Simulation summary

low-density amorphous InGaZnO4 (4.75 g/cm³), Ga atom (bonded to 4 O at 1.81 to 1.89 Å) (the 4th highest in coupling of 4 such), defect-free quenched configuration #8 by r²SCAN (remark: such values missed their lab check; a learned potential made the glass) -> C_Q(⁷¹Ga) -14.0 MHz, EFG asymmetry parameter η 0.44